Calculated properties

crystal, case, method, remark, Ru–H separation at the saddle point for the bond that forms [Å], Ru–O separation at the saddle point for the bond that breaks [Å], lower bound on ν_imag of the transition state [cm^-1], zero-point energy correction to the transition-state energy relative to the separated reactants [eV]
"amorphous HfO2 with 6.7 OH per nm², carrying the product of Ru(tmm)(CO)3 → Ru(tmm)(CO)2* + CO", "reaction Ru(tmm)(CO)2* + H2 → Ru(tmm)(CO)2(H2) (which leaves the surface), 1.19 nm² cell", r2SCAN+rVV10, one patch of a glass that a learned potential made; the reference surface relaxed to a lower form, 2.63, 3.02, 197, 0.07